B3LYP-D4/C-PCM run on the first transition state in the aqueous cleavage of the Ta-O bond of TaO(OH)2-OTaO(OH)2 (a cluster model of Ta2O5) by HF2⁻, no further explicit waters, etchant at 1 mol/L, a path on which the metal first binds the new group; at this point: Ta-F forms and H transfer finished: Ta-O bond distance (bond to the leaving group) = 1.924 Å, modulus of the imaginary frequency ω_i = 87 cm^-1, forming Ta–F bond distance = 3.118 Å, angle between the incoming and leaving groups at the reaction center = 83 deg
ωB97X-D3(BJ) run on protonolysis reaction Ta(CH3O)3(OH)2(g) + H2O(g) → Ta(CH3O)2(OH)3(g) + CH3OH(g) finished: length of the new tantalum–oxygen bond in the first reaction product = 1.95 Å, Mayer bond order of the new Ta-O bond in the first product = 1.06, first product's Hirshfeld charge on tantalum = 0.87 e, interatomic distance R(H-O) of the newly created bond in the second product = 0.96 Å, Mayer bond order (MBO) of the newly formed H–O bond in the second product = 0.98